Simulation summary

When Ag1 Pd1 Y2 (P4/mmm) (-2% biaxial strain in the (110) plane) is calculated with PET-OMat-S (machine-learned potential), the lowest optical phonon at the zone centre (negative if imaginary) is 72.91 cm⁻¹.

We ran HSE on RbK4AgSb2 (R-3m) and found that its lowest optical phonon at the zone centre (negative if imaginary) is 37.57 cm⁻¹.

We ran PET-OMat-S (machine-learned potential) on In3 Pd2 (P-3m1) (-0.8% biaxial strain in the (0001) plane) and found that its lowest optical phonon at the zone centre (negative if imaginary) is 78.45 cm⁻¹.

We ran GGA-PBEsol on CsYCdSe3 (Cmcm) and found that its lowest optical phonon at the zone centre (negative if imaginary) is 33.95 cm⁻¹, its mean lattice thermal conductivity at 300 K is 0.953 W/(m K) and its mean lattice thermal conductivity at 300 K with a single isotope of each element is 0.962 W/(m K).

When Al1 B3 Ga1 N5 (R3m) (at 5 GPa) is calculated with GGA-PBEsol, the lowest optical phonon at the zone centre (negative if imaginary) is 121.7 cm⁻¹.

When Ge1 Li2 Ra1 Se4 (I-42m) (-1.6% biaxial strain in the (001) plane) is calculated with GGA-PBEsol, the lowest optical phonon at the zone centre (negative if imaginary) is 50.47 cm⁻¹.

When Ag2 O4 Si1 Zn1 (I-42m) is calculated with GGA-PBEsol, the lowest optical phonon at the zone centre (negative if imaginary) is -26.77 cm⁻¹.

When ordered Sr2Si0.5Ge0.5O4 (F222) (+0.75% shear strain between [100] and [001]) is calculated with GGA-PBEsol, the lowest optical phonon at the zone centre (negative if imaginary) is 69.90 cm⁻¹.

We ran CHGNet 0.3.0 (machine-learned potential) on Ti2AlN MAX phase (+1% biaxial strain in the (0001) plane, other dimensions held) and found that its lowest optical phonon at the zone centre (negative if imaginary) is 45.78 cm⁻¹.

We ran GGA-PBEsol on Li1 Rb1 Se2 Zn1 (I-4m2) and found that its lowest optical phonon at the zone centre (negative if imaginary) is 64.52 cm⁻¹, its mean electronic relative permittivity is 5.261 and its long-wavelength refractive index (mean over directions) is 2.294.

When PbNb2O6 (C2/m) is calculated with vdW-DF2, the lowest optical phonon at the zone centre (negative if imaginary) is 55.97 cm⁻¹.

When Ga3AsBi2 (Cmc21) is calculated with PET-OMat-S (machine-learned potential) (remark: metallic, and in good metals electrons carry most of the heat; the lattice part leaves out scattering by electrons, so may be too high), the lowest optical phonon at the zone centre (negative if imaginary) is 22.81 cm⁻¹, the mean lattice thermal conductivity at 300 K is 4.745 W/(m K) and the mean lattice thermal conductivity at 300 K with a single isotope of each element is 4.760 W/(m K).

We ran r²SCAN on Ag5 Cu3 (P4/mmm) (-0.75% uniaxial strain along [110]) and found that its lowest optical phonon at the zone centre (negative if imaginary) is 48.52 cm⁻¹.

We ran PET-OMAD-S (machine-learned potential) on Mo2CuAl (I4/mmm) and found that its lowest optical phonon at the zone centre (negative if imaginary) is 139.2 cm⁻¹.

When Au1 In1 Pt1 (Imma) is calculated with PET-OMat-S (machine-learned potential), the lowest optical phonon at the zone centre (negative if imaginary) is 36.27 cm⁻¹.

We ran PET-OMAD-S (machine-learned potential) on c-boron nitride (+2.4% uniaxial strain along [001]) and found that its lowest optical phonon at the zone centre (negative if imaginary) is 1003 cm⁻¹.